{"formula": "tetragonal SrRh2B2N", "sg": "#139", "case": "B(N)⁰, 30-atom simulation cell", "xc": "HSE", "density of states N(E) averaged over approximately E_F ± 0.4 eV [states/eV per atom]": 0.211}
{"formula": "tetragonal Y2ScTe2", "sg": "#127", "case": "Hf(Y), 1 out of 12", "xc": "GGA-PBEsol", "substitutional energy [eV]": 1.5}
{"formula": "tetragonal BaWO4", "case": "Rb(Ba), 1 out of 4", "xc": "LDA", "total spin moment per cell [Bohr magnetons]": 0.987, "largest on-site spin moment [Bohr magnetons]": 0.087}
{"formula": "Ni3Cu3Sn2", "sg": "Pmmm", "case": "neutral Ni vacancy (next to 6 Cu, 2 Ni and 4 Sn), 32-atom cell", "xc": "rev-vdW-DF2", "density of states N(E) averaged over approximately E_F ± 0.4 eV [states/eV per atom]": 0.504}
{"formula": "orthorhombic VPd6Cu5(010)", "sg": "#65", "case": "film 5.8 angstroms in thickness", "xc": "HSE", "calculated bandgap energy [eV]": 0.0}
{"formula": "hcp Au", "xc": "OFR2", "remark": "doubtful", "density of states N(E) averaged over approximately E_F ± 0.4 eV [states/eV per atom]": 0.319}
{"formula": "cubic Ti4NiPt3Ge4", "sg": "#215", "xc": "HISS", "speed of sound (longitudinal, polycrystalline) [km s⁻¹]": 5.541, "transverse sound velocity v_t of the polycrystalline aggregate [km s⁻¹]": 2.942, "Debye temperature from elastic wave velocities [K]": 384.3}
{"formula": "cubic Nb3Ir", "sg": "#223", "case": "Sb(Ir), doped with 25% antimony", "xc": "r²SCAN", "density of states N(E) averaged over approximately E_F ± 0.4 eV [states/eV per atom]": 0.894}
{"formula": "CaNi2Ga", "sg": "P63/mmc", "case": "(10-10) surface, 10.6 Å film", "xc": "HSE", "calculated bandgap energy [eV]": 0.0}
{"formula": "SrZrPt2", "sg": "P4/mmm", "case": "(110) surface, 12.0 Å film", "xc": "HSE", "remark": "doubtful: it includes the strain energy of another functional's geometry", "surface energy [J/m^2]": 0.9}
{"formula": "orthorhombic ordered Hf0.5Ti0.5Se2", "sg": "#74", "case": "Ti(Hf)⁰, 24-atom supercell, elemental reference states", "xc": "GGA-PBEsol", "energy of formation [eV]": 0.6}
{"formula": "monoclinic Ca2Ti2SnO8(100)", "sg": "#12", "case": "film 10.4 angstroms in thickness", "xc": "HSE", "surface energy [J/m^2]": 1.0}